Calculated properties

Ti3Mo3C4Si2 in P3m1, on the lattice of Ti3Ta3C4Si2 | r²SCAN | density of states within about 0.4 eV of the Fermi level: 0.499 states/eV per atom
Ba3SrSi8 in Cmmm, +1.6% biaxial strain in the (001) plane | PBEsol | density of states within about 0.4 eV of the Fermi level: 0.503 states/eV per atom | energy relative to the unstrained cell: 3.188 meV/atom | mean in-plane stress, positive in tension: 1.172 GPa
InTlMg$_{10}$ in C2, (001) biaxial strain, ε = -1.2% | PBE | density of states within about 0.4 eV of the Fermi level: 0.401 states/eV per atom | energy relative to the unstrained cell: 1.336 meV/atom | mean in-plane stress, positive in tension: -0.768 GPa
ZnFe$_{5}$O$_{8}$ in F$\bar{4}$3m, ε_[111] = +0.5%, uniaxial | PBEsol (remark: not the ground state) | density of states within about 0.4 eV of the Fermi level: 0.752 states/eV per atom | spin polarisation near the Fermi level: -94.43 % | largest spin moment on one atom: 3.366 μB | energy relative to the unstrained cell: 0.054 meV/atom | uniaxial stress, positive in tension: 0.534 GPa
Hf2WMoSi8 in Cmm2, on the lattice of Ta2WMoSi8 | r²SCAN | density of states within about 0.4 eV of the Fermi level: 0.346 states/eV per atom
W$_{4}$Se$_{3}$Te$_{5}$ in Pm, (001) biaxial strain, ε = +1.5% | r²SCAN | density of states within about 0.4 eV of the Fermi level: 0.233 states/eV per atom
NbVO$_{4}$ in Cmmm, ferromagnetic (001) sheets with alternating magnetization | r²SCAN (remark: doubtful) | density of states within about 0.4 eV of the Fermi level: 0.441 states/eV per atom
Ti2NbN3 in C2/m | PBE | density of states within about 0.4 eV of the Fermi level: 0.447 states/eV per atom | energy relative to the C2/m order with 50% unlike pairs: -3.791 meV/atom
PtSiCSn in P3m1, same cell size and shape as PbSiCSn | rev-vdW-DF2 (remark: doubtful: a control may not isolate what it is meant to, or may not be quite as described) | density of states within about 0.4 eV of the Fermi level: 0.408 states/eV per atom
Mo$_{6}$LuS$_{8}$ in R$\bar{3}$ | LDA (remark: doubtful) | density of states within about 0.4 eV of the Fermi level: 0.272 states/eV per atom
NiPd$_{2}$Pt$_{5}$Si$_{8}$ in Pm, uniaxial strain ∥ [010]: +2.4%, transverse dimensions constant | r²SCAN | density of states within about 0.4 eV of the Fermi level: 0.264 states/eV per atom
VCoSi$_{4}$ in R$\bar{3}$m | PBEsol | density of states within about 0.4 eV of the Fermi level: 0.462 states/eV per atom